Within HSE, double perovskite barium indium tantalate is found to have a calculated minimum vertical band gap of 5.958 eV.